Calculated properties

At the SevenNet-l3i5 (machine-learned potential) level, ZrSi5N8 (space group Pm) shows a lowest optical phonon at the zone centre (negative if imaginary) of 48.20 cm⁻¹.
According to PET-OMat-S (machine-learned potential), Ti3Zn intermetallic (space group #25) has a lowest optical phonon at the zone centre (negative if imaginary) of 76.01 cm⁻¹.
At the WC level, a free-standing 2D crystal of B2PN (in-plane εxx = εyy = +1.5%) shows a lowest optical phonon at the zone centre (negative if imaginary) of 137.9 cm⁻¹.
At the PET-OMat-S (machine-learned potential) level, hafnium titanium vanadium nitride (HfTi4V2N7) (space group #160) shows a lowest optical phonon at the zone centre (negative if imaginary) of 79.23 cm⁻¹.
At the PET-OMAD-S (machine-learned potential) level, FeSi-type ruthenium monosilicide (space group #198) shows a lowest optical phonon at the zone centre (negative if imaginary) of 138.1 cm⁻¹.
At the GFN1-xTB (tight binding) level, SiGe (space group #156) (+1.2% biaxial strain parallel to (0001)) shows a lowest optical phonon at the zone centre (negative if imaginary) of 57.32 cm⁻¹.
At the DFT-r2SCAN level, wurtz-stannite SnCdLi2S4 (+2.4% biaxial strain parallel to (001)) shows a lowest optical phonon at the zone centre (negative if imaginary) of 44.22 cm⁻¹, a mean electronic relative permittivity of 4.539 and a long-wavelength refractive index (mean over directions) of 2.130.
According to PET-MAD-S 1.6 (machine-learned potential), SnTi3Se8 (space group P-4) has a lowest optical phonon at the zone centre (negative if imaginary) of 40.77 cm⁻¹.
At the MACE-MPA-0 (machine-learned potential) level, Ge2TiO6 (space group #139) shows a lowest optical phonon at the zone centre (negative if imaginary) of -157.1 cm⁻¹.
According to CHGNet 0.3.0 (machine-learned potential), BaHfO2S (space group P4/mmm) has a lowest optical phonon at the zone centre (negative if imaginary) of -95.51 cm⁻¹.
According to PET-MAD-S 1.6 (machine-learned potential), BaCd4La intermetallic (space group #216) has a lowest optical phonon at the zone centre (negative if imaginary) of 72.11 cm⁻¹.
At the DFT-PBE level, TaSiC2 (space group #156) shows a lowest optical phonon at the zone centre (negative if imaginary) of 52.63 cm⁻¹.
According to DFT-PBEsol, tin silicide (SnSi7) (space group #38) (remark: doubtful: differences from other cells or methods may come from unequal k-meshes, smearings or other settings) has a lowest optical phonon at the zone centre (negative if imaginary) of 54.35 cm⁻¹.
According to EAM (force field), Fe2PtCo intermetallic (space group #47) has a lowest optical phonon at the zone centre (negative if imaginary) of 86.83 cm⁻¹.
At the rigid-ion Morse (force field) level, Sn2MgSr2BaO8 (space group #164) shows a lowest optical phonon at the zone centre (negative if imaginary) of -140.7 cm⁻¹.
According to DFT-PBE, Cu2O (space group Pn-3m) (+4.5% biaxial strain in the (001) plane) has a lowest optical phonon at the zone centre (negative if imaginary) of 60.76 cm⁻¹.